Simulation summary

crystal & space group & system & method & calculated widest DOS gap near the Fermi level E_F [eV] & calculated ε(lowest unoccupied) − ε(highest occupied) [eV] \\
\hline
ordered Hf0.2Zr0.8O2 & I4/m & - & PBE0 & 5.735 & 5.735 \\
ordered Sn0.2Si0.8C & R3m & Bi incorporated on the Si sublattice (site 3 of 4), site fraction 1/16 & PBEsol & 0.931 & 0.000 \\